Simulation summary

With transition-state theory on r2SCAN+rVV10 (no better than guessing on published processes), we obtain for the initial uptake of TiBr4 with no inhibitor on adsorbate-free TiN(100) versus a-Si$_{3}$N$_{4}$ with coverages of 4.3 NH$_{2}$ nm⁻² and 4.3 NH nm⁻² (gas-phase precursor at a pressure of 10 Pa) (remark: this method missed its lab check on sticking probabilities; first steps on ideal surfaces, not a film's selectivity; one patch of a glass that a learned potential made; the slab has a lower form; this approach missed its lab check on selectivity; uptake on TiN(100) may be too high) an orders of magnitude in uptake-rate ratio, TiN(100) over Si$_{3}$N$_{4}$, at 250 °C of 0.3, an orders of magnitude in uptake-rate ratio, TiN(100) over Si$_{3}$N$_{4}$, at 400 °C of 1.1 and an orders of magnitude in uptake-rate ratio, TiN(100) over Si$_{3}$N$_{4}$, at 550 °C of 1.6.